Computed values

amorphous In-Ga oxide (In:Ga = 1:1), O atom (bonded to 2 In and 1 Ga; to 2 In and 2 Ga without the defect; 3.87 Å from the defect) at an O vacancy holding two H (charge +2; as one H on metal and a hydroxyl; the missing O was bonded to 2 In and 1 Ga; nearest metals Ga at 1.9 Å, In at 2.3 Å, In at 2.3 Å, Ga at 3.6 Å and In at 3.7 Å); HSE06 on r2SCAN geometries (remark: such values missed their lab check; a learned potential made the glass); ¹⁷O quadrupolar coupling constant C_Q 5.33 MHz
a-HfO₂ on a-In₃GaZn₂O₈, Zn atom (bonded to 3 O at 1.87 to 2.06 Å and 1 N at 1.94 Å; bonded to the added N; 1.3 Å into the amorphous In3GaZn2O8 from the interface) at N on O's site with added H (charge +2; 1.6 Å into the amorphous In3GaZn2O8 from the interface) in a stack; PBEsol ΔSCF on HSE06 geometries (remark: atoms' shifts narrowly missed their lab check; one small model of the interface; includes a wider rearrangement of the stack; a lower structure may be missing); Zn 2p core-level shift relative to the same atom in the defect-free structure 0.06 eV; ΔE_B^initial(Zn 2p) vs. the same atom without the defect 0.18 eV; core-hole screening contribution to the Zn 2p shift with respect to the same atom in the absence of the defect -0.12 eV